formula, system, method, substitutional energy [eV]
Al2MgSe4, "Ge substituting for Al (Ge_Al) in a sheet, 1 in every 8 substituted", GGA-PBEsol, 2.09